Calculated properties

Compound & Symmetry & Case & Functional & Result \\
\hline
cubic ordered Mg$_{0.5}$Zn$_{0.5}$Al$_2$O$_4$ & F-43m, No. 216 & (001)-plane biaxial strain: +2.25% & PBE0@PBE & calculated smallest direct gap 6.685 eV \\
tetragonal ordered Ba$_{0.5}$Sr$_{0.5}$HfO$_3$ & P4/mmm, No. 123 & - & HSE06 & calculated smallest direct gap 5.509 eV \\
tetragonal Al$_6$Ni$_5$Rh & P4/mmm, No. 123 & - & PBEsol & energy of formation -0.7 eV per atom \\
trigonal CGePbSi & P3m1, No. 156 & (0001)-plane biaxial strain: -1.2% & PBEsol & energy relative to the unstrained cell 3.818 meV/atom; mean in-plane stress, positive in tension -2.516 GPa \\